Calculated properties

formula	space group	case	method	remark	result
decomposition of adsorbed SiH3Cl to adsorbed SiH2Cl and adsorbed H on silicon-terminated TiSi(210) (indexed with b < c < a)	-	-	RPBE//rev-vdW-DF2	not checked against measurements	energy change of the surface reaction, each species adsorbed on its own 0.03 eV
uncovered (110) face of molybdenum	-	surface Mo atom (bonded to 10 Mo, and to C and Si of the adsorbate; 0.1 Å above the adsorbate-free surface's top heavy atom) beside reacted SiMe3(NMe2) (split into C4H12NSi (on Mo) and CH3 (on Mo)), surface coverage 0.89 nm⁻²	r²SCAN on r²SCAN+rVV10 geometries	other products may be lower	ground-state QTAIM charge of Mo 0.17 e; QTAIM charge of Mo in the presence of the core hole, including the hole's charge -0.28 e
SiMe3(NHSiMe3) adsorbed on bare Pt(111)	-	molecularly adsorbed at 0.94 per nm²	vdW-DF2	the same calculation in r2SCAN+rVV10 missed its lab check; at best metastable, as a reacted form is lower in r2SCAN+rVV10	adsorption energy E_ads (negative = exothermic) -0.77 eV
monoclinic HfO2	P2_1/c	Hf-site Sr, spin-polarized, total moment 1 μB at charge state -1 and 0 μB at charge state -2	HSE06	one charge is never the lowest (negative U); the host also self-traps holes; from an extrapolated curve; such barriers missed their lab check, and real ones can be far lower	classical hole capture barrier at charge -2 from the configuration coordinate diagram 0.01 eV; Marcus barrier for valence-band hole capture by the -2 charge state 0.02 eV
sinoite (Si2N2O)	-	vacant Si site next to a H interstitial defect, charge -2, spin 1/2, about C1 symmetry, nucleus: N with 2 Si at 1.62 to 1.63 Å, 3.09 Å from the atom with the most spin	PBEsol on HSE06 geometries	-	isotropic part of the nitrogen-14 hyperfine tensor 16.0 MHz; nitrogen-14 anisotropic hyperfine parameter (A∥ − a)/2 4.21 MHz; e²Qq/h (¹⁴N) -1.16 MHz; atomic spin population (Voronoi partitioning) 0.095 electrons
GaN in the B4 (wurtzite) structure	-	(0001)-oriented film at +1% biaxial strain, lowest unconstrained polarization-switching path found for 48 formula units	PBEsol	not checked against measurements	energy barrier for polarization reversal 113.9 meV per formula unit
freestanding (210)-oriented film of rocksalt MgO (Fm-3m, 16 cation layers thick)	-	before adsorption	r²SCAN+rVV10	not checked against measurements	surface energy σ (mean of both faces) 2.06 J/m^2; energy relative to the bulk rock salt (Fm-3m) phase 315.0 meV per cation; magnitude of the vacuum potential step across the slab 0.00 eV
amorphous phase of InGaZnO4 (3 K/ps quench)	-	O atom (bonded to 3 Ga at 1.83 to 2.29 Å), no defects, quench #1	r²SCAN with semicore states	such values missed their lab check; a learned potential made the glass; the sign means little, as η is near 1	¹⁷O quadrupolar coupling constant C_Q 4.56 MHz